First-principles data

hybrid DFT (HSE06) gives Pb4HfZrTi2O12 (I4mm) (remark: doubtful: it includes the strain energy of another functional's geometry) an energy of mixing from Pb2ZrTiO6 and Pb2HfTiO6 in the P4mm structure of 0.239 meV/atom.